Task: estimate the r²SCAN+rVV10 result for SiH2(NHtBu)2 adsorbed on hydroxylated monoclinic HfO2(-111), with 2.3 terminal OH and 2.3 bridging OH per nm² (coverage 0.76 per nm², intact).
Answer: shortest bond from adsorbate N to surface Hf 2.27 angstrom, shortest bond from adsorbate Si to surface O 1.73 angstrom, largest Si-N bond length change, adsorbed minus free molecule 0.265 angstrom, largest C-N bond length change, adsorbed minus free molecule 0.040 angstrom and largest N-H bond length change, adsorbed minus free molecule 0.014 angstrom

Task: estimate the HSE06+rVV10 on r²SCAN+rVV10 geometries result for single copper atom on free-standing graphene with a divacancy whose 4 rim atoms alternate N, O, N, ... (remark: the same calculation in r2SCAN+rVV10 missed its lab check).
Answer: binding energy at the most stable site, relative to the free atom (positive = bound) 2.55 eV, transition-state energy for penetration relative to the free atom -2.48 eV, relative energy of the deepest site (zero: adatom on pristine sheet) -2.30 eV and energy change from an adatom on the pristine sheet to the transition state for crossing the sheet -2.23 eV

Q: What does RPBE give for supported Sb_6 cluster on bare β-phase Mo2N(001) (no chemical reaction with the support) (remark: the same calculation in r2SCAN+rVV10 missed its lab check)?
A: The energy of the heaped or upright form less the flat-lying form is 1.23 eV.

Task: estimate the transition-state theory on r²SCAN+rVV10 result for the reaction Si3H8(g) → SiH(SiH3)2* + H* (dissociative adsorption) at the two atoms of one dimer (bare Si and bare Si) on otherwise hydrogen-terminated Si(001) 2x1 surface (2.36 nm² slab cell) (remark: this method missed its lab check on barriers).
Answer: lg(r/s⁻¹) per free surface site, gas → TS, 1 Torr, 400 °C 2.9, lg(r/s⁻¹) per free surface site, gas → TS, 1 Torr, 600 °C 2.4, lg(r/s⁻¹) per free surface site, gas → TS, 1 Torr, 800 °C 2.2, lg(r/s⁻¹) per free surface site, gas → TS, 1 Torr, 1000 °C 2.1, log10 of the surface reaction rate constant in s⁻¹, starting from the adsorbed state, at 400 °C 11.4 and log10 of the surface reaction rate constant in s⁻¹, starting from the adsorbed state, at 600 °C 11.8

Q: What does transition-state theory on r²SCAN+rVV10 give for 1-hexene adsorbed on amorphous SiO2 with 4.1 OH per nm² (1.45 nm² cell) (remark: not checked against measurements; one patch of a glass that a learned potential made; the slab has a lower form)?
A: The Arrhenius activation energy of molecular desorption at 250 °C is 0.68 eV, the log₁₀ of the Arrhenius prefactor for desorption of the intact molecule, in s⁻¹, at 250 °C is 17.4, the log10 of the molecular desorption rate constant in s⁻¹ at 150 °C is 9.2, the log10 of the molecular desorption rate constant in s⁻¹ at 250 °C is 10.8, the log10 of the molecular desorption rate constant in s⁻¹ at 350 °C is 11.8 and the log10 of the molecular desorption rate constant in s⁻¹ at 450 °C is 12.5.

Task: estimate the harmonic transition-state theory on r²SCAN+rVV10//rev-vdW-DF2 result for cyclo[CH(SiCl3)CHCHCHCH]* → cyclo[CH(SiCl2)CHCHCHCH]* + Cl* on Ni/Si-terminated NiSi(111) (remark: the same calculation in rev-vdW-DF2 missed its lab check on barriers).
Answer: log10 of the forward rate constant in s⁻¹ at 200 °C -0.4, log10 of the forward rate constant in s⁻¹ at 300 °C 1.9, log10 of the forward rate constant in s⁻¹ at 400 °C 3.6, base-10 logarithm of the per-site reverse rate constant in s⁻¹ at 300 °C and unit coverages -9.1 and log10 of the reactive uptake coefficient per gas-surface collision at T = 300 °C 0.0

Q: What does rev-vdW-DF2 give for γ-TiAl(110) (Al termination) with a C6H6 adlayer (simulation cell of 1.83 nm² in the surface plane) (remark: not checked against measurements; at best metastable in rev-vdW-DF2; a forced packing, past saturation; the program warned about an electronic state)?
A: The coverage-averaged adsorption energy at 4.4/nm², per adsorbate, negative when stable is 1.40 eV.

Q: What does transition-state theory on r²SCAN+rVV10 give for the reaction O-H* + MoCl5 → O-MoCl4* + HCl at a full inhibitor layer of butylphosphonic acid (bound by BuPO3H2 + OH* → PC4H10O3* + H2O; 4.5 per nm²), less one molecule per cell, on hydroxylated m-ZrO2(-111), bridging OH coverage 4.5 nm⁻² (cell footprint 1.33 nm², gas pressure set to 10 Pa) (remark: not checked against measurements; a surface atom is drawn up, over an unknown barrier; an unconfirmed saddle; other bonds change too; the reference layer relaxed to a lower form; the separated products may be too high; with estimated vibrations)?
A: The log10 of the site-normalised net rate (s⁻¹) at 250 °C, parallel reactions not considered is -8.3, the log10 of the site-normalised net rate (s⁻¹) at 400 °C, parallel reactions not considered is -6.6 and the log10 of the site-normalised net rate (s⁻¹) at 550 °C, parallel reactions not considered is -5.4.

Q: What does scalar-relativistic MP2 give for the isolated neutral Li–Si diatomic system (collision treated classically, repulsive wall only, lowest state found, as a function of relative translational energy) (remark: not checked against measurements)?
A: The diffusion cross section at 100 eV is 1.36 Å², the diffusion cross section at 300 eV is 0.651 Å², the diffusion cross section at 1000 eV is 0.219 Å² and the diffusion cross section at 3000 eV is 0.0659 Å².

Task: estimate the HSE06 hybrid DFT result for beta-NiAl (after r2SCAN structural relaxation).
Answer: ρλ at constant λ 7.26 ×10⁻¹⁶ Ω m²

Task: estimate the r²SCAN + Landauer transport result for substitutional Mg (on Ti) at the (011) twin interface in Strukturbericht C54 TiSi2 (solute loading 0.88 atoms nm⁻², a the shortest axis, c the longest) (remark: this method missed its lab check on pure metals' clean boundaries; may not be converged).
Answer: change in specific resistance relative to the clean grain boundary 0.328 fΩ m², Sharvin-corrected specific resistance 1.15 fΩ m², mean electron reflection probability 41.4 % and ballistic Landauer conductance per unit area 0.3585 ×10¹⁵ S/m²

Q: What does HISS give for O-site N in amorphous In-Ga mixed oxide ([In]:[Ga] = 3:1) (site average, E_F at the conduction-band edge, referenced to ½N2 and ½O2) (remark: a learned potential made the glass; not checked against measurements, and a related check on crystals missed; a single hole may be bound too weakly)?
A: The energy required to form the defect in charge state 0 is 4.86 eV.